DFT results

| compound | space group | case | method | remark | result |
|---|---|---|---|---|---|
| LaNi₂Si | #166 | (10-14) facet, slab: large | DFT-r2SCAN | - | ΔE_O* (r2SCAN) -2.56 eV |
| Mn3Fe2Si3 | P63/mcm | (10-12) surface, slab: large | DFT-r2SCAN | - | ΔE_O* (r2SCAN) -1.002 eV |
| Mn₄FeGa | #12 | (001) facet | DFT-r2SCAN | - | ΔE_O* (r2SCAN) -1.38 eV; ΔE_N* (r2SCAN) -1.61 eV; r2SCAN-calculated ΔΔE_ads(N − O) -0.227 eV |
| TiNbB₂ | #38 | (001) facet, slab: large | DFT-r2SCAN | - | ΔE_O* (r2SCAN) -2.118 eV |
| Fe₄Pt₅Zn | #123 | (001) facet | DFT-r2SCAN | - | ΔE_O* (r2SCAN) 0.57 eV; ΔE_N* (r2SCAN) 1.59 eV; r2SCAN-calculated ΔΔE_ads(N − O) 1.025 eV |
| Rh4Zn3Sb | I4/mmm | (112) surface, slab: large | DFT-r2SCAN | - | ΔE_O* (r2SCAN) 0.68 eV; r2SCAN E_ad(CO) -2.24 eV; r²SCAN adsorption energy difference ΔE_O − ΔE_CO 2.916 eV |
| MnPtAl | #194 | (0001) facet, slab: large | DFT-r2SCAN | - | ΔE_O* (r2SCAN) 0.914 eV |
| Y₇In₃N₂ | #65 | (101) facet, slab: large | DFT-r2SCAN | - | ΔE_O* (r2SCAN) -3.76 eV |
| Fe5Ir4 | I4/mmm | (301) surface | DFT-r2SCAN | - | ΔE_O* (r2SCAN) -0.84 eV; ΔE_N* (r2SCAN) -0.47 eV; r2SCAN-calculated ΔΔE_ads(N − O) 0.365 eV |
| NbMo4Ni4P4 | I4/m | - | DFT-r2SCAN | −1.57 eV and −1.28 eV on other faces | ΔE_O* (r2SCAN) -1.54 eV |
| Sc₆N₅ | #12 | slab: large | DFT-r2SCAN | - | ΔE_O* (r2SCAN) -4.247 eV |
| GaTi₃N₂ | #194 | (10-10) facet | DFT-r2SCAN | - | ΔE_O* (r2SCAN) -2.167 eV |
| Sr₂CuVO₃S | #129 | (001) facet, slab: large | DFT-r2SCAN | - | ΔE_O* (r2SCAN) 0.615 eV |
| Nb4Re | R-3m | - | DFT-r2SCAN | - | ΔE_O* (r2SCAN) -2.587 eV |
| Hf₂TiN₃ | #139 | (001) facet | DFT-r2SCAN | - | ΔE_O* (r2SCAN) -0.743 eV |
| Fe₄Co₃ | #166 | (11-20) facet | DFT-r2SCAN | - | ΔE_O* (r2SCAN) -0.96 eV; ΔE_N* (r2SCAN) -0.67 eV; r2SCAN-calculated ΔΔE_ads(N − O) 0.295 eV |